Calculated properties

| Crystal | Case | Functional | Complex binding energy ($\mathrm{Ca_{Al}}^{+}$ + $\mathrm{Ga_{Al}}^{0}$ ⇌ ($\mathrm{Ca_{Al}}$-$\mathrm{Ga_{Al}}$)$^{+}$, positive means attraction) [eV] | Complex binding energy ($\mathrm{Ca_{Al}}^{0}$ + $\mathrm{Ga_{Al}}^{0}$ ⇌ ($\mathrm{Ca_{Al}}$-$\mathrm{Ga_{Al}}$)$^{0}$, positive means attraction) [eV] | Complex binding energy ($\mathrm{Ca_{Al}}^{-}$ + $\mathrm{Ga_{Al}}^{0}$ ⇌ ($\mathrm{Ca_{Al}}$-$\mathrm{Ga_{Al}}$)$^{-}$, positive means attraction) [eV] |
|---|---|---|---|---|---|
| AlN | ($\mathrm{Ga_{Al}}$ + $\mathrm{Ca_{Al}}$) complex | r²SCAN | 0.02 | 0.02 | -0.04 |